## tetragonal barium dicarbide (I4/mmm)
r2SCAN shifted to the HSE06 gap results
direct absorption edge (α = 1 μm⁻¹): 3.55 eV
calculated absorption onset energy minus bandgap: 0.68 eV
direct absorption edge (α = 10 μm⁻¹): 4.67 eV
α_direct at λ = 589 nm: 0.00 per μm
maximum theoretical PV efficiency for a 0.5-micrometer-thick absorber (direct absorption only): 0.9 %

## HgSn2Br6 (C2/m)
r2SCAN+rVV10 shifted to the HSE06 gap results
direct absorption edge (α = 1 μm⁻¹): 2.95 eV
calculated absorption onset energy minus bandgap: 0.31 eV
direct absorption edge (α = 10 μm⁻¹): 3.63 eV
α_direct at λ = 589 nm: 0.00 per μm
maximum theoretical PV efficiency for a 0.5-micrometer-thick absorber (direct absorption only): 4.6 %

## K2MoO3(C2O4)·H2O (P21/c)
r2SCAN+U+rVV10 shifted to the HSE06 gap results
direct absorption edge (α = 1 μm⁻¹): 4.53 eV
calculated absorption onset energy minus bandgap: 0.06 eV
direct absorption edge (α = 10 μm⁻¹): 5.08 eV
α_direct at λ = 589 nm: 0.00 per μm
maximum theoretical PV efficiency for a 0.5-micrometer-thick absorber (direct absorption only): 0.0 %

## RbPH2 (C2/c)
r2SCAN shifted to the HSE06 gap results
direct absorption edge (α = 1 μm⁻¹): 2.99 eV
calculated absorption onset energy minus bandgap: 0.03 eV
direct absorption edge (α = 10 μm⁻¹): 3.92 eV
α_direct at λ = 589 nm: 0.00 per μm
maximum theoretical PV efficiency for a 0.5-micrometer-thick absorber (direct absorption only): 4.4 %

## Cs2RbMgI5 (Immm)
r2SCAN+rVV10 shifted to the HSE06 gap results
direct absorption edge (α = 1 μm⁻¹): 4.24 eV
calculated absorption onset energy minus bandgap: 0.20 eV
direct absorption edge (α = 10 μm⁻¹): 5.02 eV
α_direct at λ = 589 nm: 0.00 per μm
maximum theoretical PV efficiency for a 0.5-micrometer-thick absorber (direct absorption only): 0.0 %

## Cs3PdCl5 (P4/mbm)
r2SCAN+rVV10 shifted to the HSE06 gap results
direct absorption edge (α = 1 μm⁻¹): 3.51 eV
calculated absorption onset energy minus bandgap: 0.04 eV
direct absorption edge (α = 10 μm⁻¹): 4.69 eV
α_direct at λ = 589 nm: 0.00 per μm
maximum theoretical PV efficiency for a 0.5-micrometer-thick absorber (direct absorption only): 0.8 %

## C8H13NO6 (P21)
r2SCAN+rVV10 shifted to the HSE06 gap results
direct absorption edge (α = 1 μm⁻¹): 4.42 eV
calculated absorption onset energy minus bandgap: 0.08 eV
direct absorption edge (α = 10 μm⁻¹): 6.23 eV
α_direct at λ = 589 nm: 0.00 per μm
maximum theoretical PV efficiency for a 0.5-micrometer-thick absorber (direct absorption only): 0.0 %

## CaSnTeO6 (P312)
r2SCAN shifted to the HSE06 gap results
direct absorption edge (α = 1 μm⁻¹): 4.96 eV
calculated absorption onset energy minus bandgap: 0.37 eV
direct absorption edge (α = 10 μm⁻¹): 5.69 eV
α_direct at λ = 589 nm: 0.00 per μm
maximum theoretical PV efficiency for a 0.5-micrometer-thick absorber (direct absorption only): 0.0 %

## Al2O3 (aluminum(III) oxide) (C2/m)
r2SCAN shifted to the HSE06 gap results
direct absorption edge (α = 1 μm⁻¹): 6.55 eV
calculated absorption onset energy minus bandgap: 0.61 eV
direct absorption edge (α = 10 μm⁻¹): 8.15 eV
α_direct at λ = 589 nm: 0.00 per μm
maximum theoretical PV efficiency for a 0.5-micrometer-thick absorber (direct absorption only): 0.0 %

## AgCdF4 (I4/mcm)
r2SCAN shifted to the HSE06 gap results
direct absorption edge (α = 1 μm⁻¹): 3.13 eV
calculated absorption onset energy minus bandgap: 0.01 eV
direct absorption edge (α = 10 μm⁻¹): 3.14 eV
α_direct at λ = 589 nm: 0.00 per μm
maximum theoretical PV efficiency for a 0.5-micrometer-thick absorber (direct absorption only): 1.4 %

## Rb3LaF6 (C2/m)
r2SCAN shifted to the HSE06 gap results
direct absorption edge (α = 1 μm⁻¹): 8.26 eV
calculated absorption onset energy minus bandgap: 0.45 eV
direct absorption edge (α = 10 μm⁻¹): 9.22 eV
α_direct at λ = 589 nm: 0.00 per μm
maximum theoretical PV efficiency for a 0.5-micrometer-thick absorber (direct absorption only): 0.0 %

## C13H8Cl2O (C2/c)
r2SCAN+rVV10 shifted to the HSE06 gap results
direct absorption edge (α = 1 μm⁻¹): 3.81 eV
calculated absorption onset energy minus bandgap: 0.06 eV
direct absorption edge (α = 10 μm⁻¹): 4.07 eV
α_direct at λ = 589 nm: 0.00 per μm
maximum theoretical PV efficiency for a 0.5-micrometer-thick absorber (direct absorption only): 0.3 %

## Cs5ScO4 (Pmmn)
r2SCAN+rVV10 shifted to the HSE06 gap results
direct absorption edge (α = 1 μm⁻¹): 3.98 eV
calculated absorption onset energy minus bandgap: 1.04 eV
direct absorption edge (α = 10 μm⁻¹): 4.70 eV
α_direct at λ = 589 nm: 0.00 per μm
maximum theoretical PV efficiency for a 0.5-micrometer-thick absorber (direct absorption only): 0.3 %

## C10H13Cl3CoN4 (Cc)
r2SCAN+rVV10 shifted to the HSE06 gap results
direct absorption edge (α = 1 μm⁻¹): 3.81 eV
calculated absorption onset energy minus bandgap: 0.08 eV
direct absorption edge (α = 10 μm⁻¹): 4.99 eV
α_direct at λ = 589 nm: 0.00 per μm
maximum theoretical PV efficiency for a 0.5-micrometer-thick absorber (direct absorption only): 0.2 %

## BaPtH6 (R-3m)
r2SCAN shifted to the HSE06 gap results
direct absorption edge (α = 1 μm⁻¹): 4.16 eV
calculated absorption onset energy minus bandgap: 0.24 eV
direct absorption edge (α = 10 μm⁻¹): 4.25 eV
α_direct at λ = 589 nm: 0.00 per μm
maximum theoretical PV efficiency for a 0.5-micrometer-thick absorber (direct absorption only): 0.0 %

## Dy2(SO3)2(SO4)·2H2O (C2/c)
r2SCAN shifted to the HSE06 gap results
remark: 4f levels left out
direct absorption edge (α = 1 μm⁻¹): 6.88 eV
calculated absorption onset energy minus bandgap: 0.07 eV
direct absorption edge (α = 10 μm⁻¹): 7.01 eV
α_direct at λ = 589 nm: 0.00 per μm
maximum theoretical PV efficiency for a 0.5-micrometer-thick absorber (direct absorption only): 0.0 %

## KZnPS4 (P21/m)
r2SCAN+rVV10 shifted to the HSE06 gap results
direct absorption edge (α = 1 μm⁻¹): 3.84 eV
calculated absorption onset energy minus bandgap: 0.67 eV
direct absorption edge (α = 10 μm⁻¹): 4.51 eV
α_direct at λ = 589 nm: 0.00 per μm
maximum theoretical PV efficiency for a 0.5-micrometer-thick absorber (direct absorption only): 0.6 %

## VF3·3H2O (R3m)
r2SCAN+U+rVV10 shifted to the HSE06 gap results
direct absorption edge (α = 1 μm⁻¹): 6.29 eV
calculated absorption onset energy minus bandgap: 2.36 eV
direct absorption edge (α = 10 μm⁻¹): 6.40 eV
α_direct at λ = 589 nm: 0.00 per μm
maximum theoretical PV efficiency for a 0.5-micrometer-thick absorber (direct absorption only): 0.0 %

## Tl2SeO4 (thallous selenate) (P212121)
r2SCAN shifted to the HSE06 gap results
direct absorption edge (α = 1 μm⁻¹): 4.64 eV
calculated absorption onset energy minus bandgap: 0.05 eV
direct absorption edge (α = 10 μm⁻¹): 4.71 eV
α_direct at λ = 589 nm: 0.00 per μm
maximum theoretical PV efficiency for a 0.5-micrometer-thick absorber (direct absorption only): 0.0 %

## K2HgTiO4 (C2)
r2SCAN shifted to the HSE06 gap results
direct absorption edge (α = 1 μm⁻¹): 4.66 eV
calculated absorption onset energy minus bandgap: 0.83 eV
direct absorption edge (α = 10 μm⁻¹): 4.88 eV
α_direct at λ = 589 nm: 0.00 per μm
maximum theoretical PV efficiency for a 0.5-micrometer-thick absorber (direct absorption only): 0.0 %

## TaTeBr9 (P21/m)
r2SCAN+rVV10 shifted to the HSE06 gap results
direct absorption edge (α = 1 μm⁻¹): 2.89 eV
calculated absorption onset energy minus bandgap: 0.13 eV
direct absorption edge (α = 10 μm⁻¹): 3.02 eV
α_direct at λ = 589 nm: 0.00 per μm
maximum theoretical PV efficiency for a 0.5-micrometer-thick absorber (direct absorption only): 5.9 %

## Zn4Si2O7(OH)2 (Cm)
r2SCAN shifted to the HSE06 gap results
direct absorption edge (α = 1 μm⁻¹): 5.36 eV
calculated absorption onset energy minus bandgap: 0.23 eV
direct absorption edge (α = 10 μm⁻¹): 6.35 eV
α_direct at λ = 589 nm: 0.00 per μm
maximum theoretical PV efficiency for a 0.5-micrometer-thick absorber (direct absorption only): 0.0 %

## Cs2TeO4 (caesium tellurate) (Pnma)
r2SCAN shifted to the HSE06 gap results
direct absorption edge (α = 1 μm⁻¹): 5.35 eV
calculated absorption onset energy minus bandgap: 0.43 eV
direct absorption edge (α = 10 μm⁻¹): 5.62 eV
α_direct at λ = 589 nm: 0.00 per μm
maximum theoretical PV efficiency for a 0.5-micrometer-thick absorber (direct absorption only): 0.0 %

## Ba7SrTi8O24 (I4mm)
r2SCAN shifted to the HSE06 gap results
direct absorption edge (α = 1 μm⁻¹): 3.79 eV
calculated absorption onset energy minus bandgap: 0.47 eV
direct absorption edge (α = 10 μm⁻¹): 4.16 eV
α_direct at λ = 589 nm: 0.00 per μm
maximum theoretical PV efficiency for a 0.5-micrometer-thick absorber (direct absorption only): 0.3 %